r2SCAN+rVV10 gives polar orthorhombic (Pca21) Hf0.5Zr0.5O2 with Ca on 6.25% of the cation sites and compensating vacancies on 3.12% of the O sites ((001) film at +2% biaxial strain, one quasi-random Hf15Zr15Ca2O62 cell, uniform polarization reversal with the polar and spacer layers swapping roles) a mean anion displacement between the two polarization states, relative to the cations of 0.456 Å and an effective charge per anion over the polarisation reversal path of -1.89 e. r2SCAN+rVV10 predicts that polar orthorhombic (Pca21) HfO2 with Sr on 3.12% of the cation sites and W on 3.12% of the cation sites (stress-free, one quasi-random Hf30SrWO64 cell, uniform polarization reversal through the tetragonal structure) (remark: the tetragonal structure is distorted) has a mean anion displacement between the two polarization states, relative to the cations of 0.568 Å and an effective charge per anion over the polarisation reversal path of -1.95 e.